Calculated properties

DFT (PBEsol) run on orthorhombic Al2NP (Pmn21, no. 31), (001) biaxial strain, ε = +1% (remark: without LO-TO splitting) finished: highest zone-center phonon = 607 cm-1
WC run on cubic Fe7Pt (Im-3m, no. 229) finished: magnetic moment = 2.34 μB/atom